DFT results

- amorphous In-Zn oxide (In:Zn = 1:2), Zn atom (bonded to 4 O; 3.97 Å from the defect) at an O vacancy (charge 0; the missing O was bonded to 2 In and 2 Zn; nearest metals Zn at 1.5 Å, Zn at 1.6 Å, In at 2.3 Å, In at 2.6 Å and Zn at 2.9 Å): HSE06 on r²SCAN geometries (remark: such values missed their lab check; a learned potential made the glass) ⁶⁷Zn quadrupole coupling constant (C_Q) 23.7 MHz